First-principles data

When the neutral Cd vacancy (V_{Cd}) in CdPtF₆ in R3̄ (cell size N_atoms = 32) is calculated with PBEsol, the mean outward shift of the defect site's first shell of neighbours is 0.074 Å and the largest shift of a host atom is 0.084 Å.
When the neutral N vacancy (V_{N}) (next to 2 Cr and 4 Ti) in TiCrN₂ in P4/mmm (cell size N_atoms = 32) is calculated with PBE, the mean outward shift of the defect site's first shell of neighbours is 0.073 Å and the largest shift of a host atom is 0.094 Å.
We ran PBE+D3(BJ) on a neutral Bi-on-Te antisite defect (Bi_{Te}) in Bi₄Te₂Se in R3̄m (cell size N_atoms = 28) and found that its mean outward shift of the defect site's first shell of neighbours is -0.063 Å and its largest shift of a host atom is 0.107 Å.
When the neutral N vacancy (V_{N}) (next to 2 Al and 2 Sc) in ordered Sc₀.₂₅Al₀.₇₅N in Pmm2 (cell size N_atoms = 32) is calculated with PBE, the mean outward shift of the defect site's first shell of neighbours is -0.038 Å and the largest shift of a host atom is 0.131 Å.